Computed values

crystal  symmetry  case  functional  K_0 [GPa]
Pt₃Fe  Pm3̄m  on the lattice of Ni3Fe  EAM (force field)  648
ordered Sn₀.₅Si₀.₅O₂  C222₁  on the lattice of GeSiO4  r²SCAN  21
PbFe₂SnO₆  P4/mmm  -  SevenNet-0 (machine-learned potential)  128
W₃Ta  P2/m  -  EAM (force field)  278